Computed values

According to DFT-HSE06, a neutral palladium antisite on the platinum site in PdPtSc2 (#225) (32-atom cell) has a density of states within about 0.4 eV of the Fermi energy of 0.481 states/eV per atom.
According to DFT-r2SCAN, Cu6Y2Ca (#191) has a lattice parameter a of 7.271 Å, a unit-cell edge length c of 3.632 Å, a mass density of 5.982 g/cc, a mean nearest-neighbor separation of 2.611 Å and a minimum distance between any two atoms of 2.402 Å.
At the DFT-r2SCAN level, Co substituting for Ru in Mg2RuPt9 (P4/mmm) (1 in 4) shows a lattice parameter a of 3.918 Å, a unit-cell edge length c of 11.78 Å and a ⟨dNN⟩ (dopant site, 12-fold coordination) of 2.754 Å.
According to r2SCAN+D3(BJ)-ATM, a neutral chlorine antisite on the copper site (4-fold site) in rubidium copper trichloride (RbCuCl3) (#139) (30-atom cell, from the pure elements) (remark: doubtful: it includes the strain energy of another functional's geometry) has a formation energy E_f of 2.2 eV.
According to DFT-r2SCAN, a neutral copper antisite on the iridium site in Cu3IrMg4 (#123) (32-atom cell) has an average outward breathing displacement of the defect's nearest neighbours of 0.008 Å and a displacement d_max of the most displaced host atom of 0.065 Å.
At the DFT-PBEsol level, MgSc2Co (P4/mmm) shows a net magnetic moment μ of 0.1 Bohr magnetons per atom.
According to DFT-r2SCAN, Ni7PdFe4 (#2) has a density of states within about 0.4 eV of the Fermi energy of 0.781 states/eV per atom, a spin polarization ratio near the Fermi energy of -63.89 % and a largest local spin magnetic moment μ_spin of 3.100 μB.
According to DFT-PBEsol, Sn6SSe5 (#12) (remark: without LO-TO splitting) has an ω_max(Γ) of 159 cm⁻¹.
According to optB88-vdW, lanthanum on the yttrium site (8-fold site) in Y5Ge3 (#193) (1 in 20) has a density of states within about 0.4 eV of the Fermi energy of 0.633 states/eV per atom.
According to DFT-r2SCAN, a (001)-oriented surface of Zr5Se4 (#87) (3.6 Å film) has a conduction band minimum below the vacuum level of 3.4 eV.
At the DFT-PBEsol level, the (010) surface of Mo2SiGe3 (Cm) (9.8 Å film) shows a density of states within about 0.2 eV of the Fermi energy of 0.558 states/eV per atom.
According to PBEsol+DMFT, Mo substituting for Cr in PdCrO4 (I41md) (1 in 4) has a max. long-lived d moment (PM state) of 2.792 μB and a highest instantaneous on-site magnetic moment of the d electrons of 2.997 μB.